DFT results

Crystal; Symmetry; Functional; Result
YTiRu2; P4/mmm; PET-OMat-S (machine-learned potential); lowest optical phonon frequency at Γ (imaginary shown as negative) 111.0 cm-1
YTaN2; P63/mmc; HSE06; "elastic constant C33 555.5 GPa; elastic constant C44 185.1 GPa; Poisson's ratio (Voigt–Reuss–Hill average) 0.220; polycrystalline longitudinal elastic wave velocity vl 7.042 km/s; transverse wave speed cT in a polycrystalline solid 4.221 km/s; Debye temperature ΘD from the average sound velocity 608.6 K"